First-principles data

We ran r²SCAN+rVV10 on C₆H₈Br₂N₂Ni (P2/c, No. 13) and found that its mean distance from the Br site to its 3 nearest neighbours is 2.440 Å. When CrMn₂Br₆ (C2/m, No. 12) is calculated with r²SCAN+rVV10, the mean distance from the Br site to its 3 nearest neighbours is 2.685 Å.